Simulation summary

According to DFT-r2SCAN, K4ZnP2 (space group R-3m, no. 166) has a G-modulus of 9 GPa and an E-modulus of 23 GPa.
At the r2SCAN+rVV10 level, HoBiTe3 (space group R3m, no. 160) shows a density of 7.35 g/cm^3 and a decomposition energy (negative if stable) of 24 meV atom⁻¹.
At the DFT-r2SCAN level, the (131) surface of GdHg5 (space group Cmmm) shows a work function of 3.80 eV.
At the DFT-r2SCAN level, Y27CuB53 (space group P-6m2, no. 187) shows a density of 5.08 g/cm^3, a decomposition energy (negative if stable) of 20 meV atom⁻¹, an E_coh per atom of 6.08 eV atom⁻¹ and a density of states at the Fermi level of 0.32 per eV per atom.
At the r2SCAN+rVV10 level, Ag16Zn8CrSn7Te8S24 (space group Cm, no. 8) shows a bulk modulus B_0 of 59 GPa.
At the r2SCAN+rVV10 level, Mg2CdTe3 (space group Cc, no. 9) shows a percentage of total facet area from the dominant form in the equilibrium morphology of 33 % and a sphericity Ψ of the equilibrium particle shape of 0.90.
According to DFT-r2SCAN, a (101)-oriented Ba2MnRuO6 surface (space group C2/m, no. 12) has a γ_surf of 0.99 J m⁻².
At the DFT-PBEsol level, Mg6Rh (space group Cmcm) (compare: elements) shows a volume calculated with the PBEsol functional of 20.17 Å³/atom and an E_f (PBEsol) of -0.176 eV atom⁻¹.
At the DFT-r2SCAN level, HfPd (space group Cmcm, no. 63) shows a density of 12.80 g/cm^3, an E_coh per atom of 5.92 eV atom⁻¹ and a density of states at the Fermi level of 0.566 per eV per atom.
According to r2SCAN+rVV10, without spin-orbit coupling, averaged at 300 K, over all directions, Ga3SiCN3 (space group Pm, no. 6) has an average hole effective mass of 0.85 mₑ.
According to the study of a defect (r2SCAN+rVV10, against HSE06's band edges), substitutional Bi on the Ge site in PdGeS3 (space group C2/m, no. 12) has a formation energy of the defect with the Fermi level at mid-gap, under growth conditions that favour it of 1.73 eV.
According to DFT-r2SCAN, the (010) surface of Ca3Zn2Sn3 (space group Cmcm) (remark: on (010), nearest to Ca and Sn) has a r2SCAN activation energy for dissociation of adsorbed H2O of 0.52 eV, a r²SCAN co-adsorption energy of adjacent H2O fragments of -1.15 eV and a r2SCAN TS energy for H2O dissociation relative to the gas-phase molecule and clean surface of -0.357 eV.